According to mBEEF, a (010)-oriented surface of SrPt₂As₂ (P2₁/c, #14) (8.9 Å film) (remark: doubtful: it includes the strain energy of another functional's geometry) has a surface formation energy of 0.65 J/m².